DFT results

Compound; Case; Method; Remark; min. Si-O bond distance [Å]; max. Si-O bond distance [Å]; Si–S bond length to the adsorbate [Å]
α-cristobalite SiO2(101) with 4.9 single silanols per nm²; "surface Si atom (bonded to 3 O, and to S of the adsorbate; 1.4 Å below the adsorbate-free surface's top heavy atom) beside reacted atomic S (turned into HOS (with OH from the slab, on Si)), coverage 0.61 per nm²"; r2SCAN+rVV10; other products may be lower; 1.61; 1.63; 2.13